{"formula": "Si vacancy on the Pd/Si-terminated (11-21) surface of Fe2P-type Pd2Si", "case": "surface atoms displaced to the lowest-energy structure found in the as-cut cell", "xc": "PBEsol + transition-state theory with r2SCAN vibrations", "remark": "the same calculation in r2SCAN missed its lab check on pure metals' adatoms; the vibrations may not be converged with the k-points; a lower path may exist; may depend on the cell's size; the crystal distorts easily, so it may depend on the cell; may be far off, as the crystal is nearly unstable; an unusually large prefactor, for which the harmonic approximation is untested", "log10 of the defect's own diffusion coefficient in cm²/s at 300 °C (along [11-2])": -20.5, "log10 of the surface mass-transport diffusivity δD in cm³/s at 100 °C (along [11-2], stoichiometric crystal)": -52.4, "log10 of the surface mass-transport diffusivity δD in cm³/s at 300 °C (along [11-2], stoichiometric crystal)": -36.8, "log10 of the surface mass-transport diffusivity δD in cm³/s at 400 °C (along [11-2], stoichiometric crystal)": -32.4}
{"formula": "ZnInGaO4", "sg": "R3m", "case": "Li on Zn's site", "xc": "HSE06", "remark": "this charge state isn't settled", "distance from the Li atom to its nearest neighbour, O (charge +2) [Å]": 1.87, "displacement of the Li atom from the lattice site (charge +2) [Å]": 0.51, "distance from the Li atom to its nearest neighbour, O (charge -1) [Å]": 1.99, "displacement of the Li atom from the lattice site (charge -1) [Å]": 0.01}